formula	symmetry	theory	WF [eV]	measured
(331) Au surface	No. 225	r2SCAN	5.0	Au (Fm-3m): work function = 5.2 eV (clean surface, UPS)